First-principles data

When rhombohedral Sr₃Y₃ScS₈ (strontium yttrium scandium sulfide) (R3̄m) is calculated with r²SCAN, the average Bader volume of Sr is 18.7 Å^3, the average Bader volume of Y is 15.1 Å^3, the average Bader volume of Sc is 10.7 Å^3 and the average Bader volume of S is 32.1 Å^3. When triclinic ZnVO₃ (zinc vanadium oxide) (P1̄) is calculated with r²SCAN+U, the EFG Vzz (Zn) is 5.37 ×10²¹ V/m², the zinc electric field gradient (EFG) asymmetry parameter is 0.48, the unsigned quadrupole coupling constant (QCC) of Zn is 15.8 MHz, the highest-frequency Zn NQR line is 4.56 MHz, the EFG Vzz (V) is 7.42 ×10²¹ V/m² and the vanadium electric field gradient (EFG) asymmetry parameter is 0.29. We ran r²SCAN+rVV10 on tetragonal MgCdSn₂As₄ (magnesium cadmium tin arsenide) (I4̄) and found that its C11 is 78.1 GPa, its C12 is 45.6 GPa, its C13 is 46.2 GPa, its C33 is 75.4 GPa, its C44 is 34.7 GPa and its C66 is 32.9 GPa. When monoclinic Fr₂Rb₃H₅ (francium rubidium hydride) (C2/m) is calculated with r²SCAN with spin–orbit coupling, the energy separation of the spin-split valence bands is 0.00 meV, the valence-band spin-splitting constant is 0.00 eV Å, the conduction-band spin splitting is 0.00 meV and the conduction-band spin-splitting coefficient α is 0.00 eV Å. When orthorhombic Cs₂VAs₂ (cesium vanadium arsenide) (Ibam) is calculated with r²SCAN+rVV10, the electron effective mass along c is 0.075 m_e, the effective electron mass in the b direction is 2.1 m_e and the electron m* (∥ a) is 7.4 m_e. We ran r²SCAN+U+rVV10 on trigonal Cl2 Co1 H2 Mg1 O2 (P3m1) and found that its avg. Bader charge (Mg) is 1.76 e, its avg. Bader charge (Co) is 1.37 e, its avg. Bader charge (O) is -1.38 e, its avg. Bader charge (H) is 0.59 e and its avg. Bader charge (Cl) is -0.78 e. We ran r²SCAN on tetragonal RhIrGa₂ intermetallic (P4/mmm) and found that its D(EF) is 0.34 per eV per atom. We ran r²SCAN on tetragonal ScCoRh₂B (scandium cobalt rhodium boride) (P4/mmm) and found that its worst-axis ρ0λ is 33.9 ×10⁻¹⁶ Ω m² and its charge-current spin polarization Pj is -68 %.